Task: estimate the r2SCAN result for ordered CaSn0.5Ge0.5Te2 [Cm, No. 8].
Answer: G-modulus 18 GPa and E 46 GPa

Q: What does r2SCAN give for Fe6As4O15 [P-1, No. 2]?
A: The G-modulus is 22 GPa and the E is 57 GPa.

Task: estimate the r2SCAN+rVV10 result for InGeSiP [Pmc2_1, No. 26].
Answer: G-modulus 46 GPa and E 115 GPa

Q: What does r2SCAN give for TaAlNa2O5 [Cc, No. 9]?
A: The G-modulus is 69 GPa and the E is 174 GPa.

Task: estimate the r2SCAN result for ZrMg2Dy4SiO12 [P-1, No. 2].
Answer: G-modulus 92 GPa and E 234 GPa

Q: What does r2SCAN+U give for La2VO5 [Pnma]?
A: The G-modulus is 52 GPa and the E is 135 GPa.

Task: estimate the r2SCAN result for CrCuO2 [R-3m, No. 166].
Answer: G-modulus 60 GPa and E 161 GPa

Task: estimate the r2SCAN result for half-Heusler HfPdSn [F-43m].
Answer: G-modulus 65 GPa and E 167 GPa

Q: What does r2SCAN+rVV10 give for TaAuCu2Te4 [P-3m1, No. 164]?
A: The G-modulus is 19 GPa and the E is 52 GPa.

Task: estimate the r2SCAN+rVV10 result for SnIn2ZnN4 [Pmn2_1, No. 31].
Answer: G-modulus 61 GPa and E 161 GPa

Task: estimate the r2SCAN+rVV10 result for In3MgNa2Te6 [R-3m, No. 166].
Answer: G-modulus 17 GPa and E 43 GPa

Task: estimate the r2SCAN result for AlMnSi [P4/nmm, No. 129].
Answer: G-modulus 158 GPa and E 369 GPa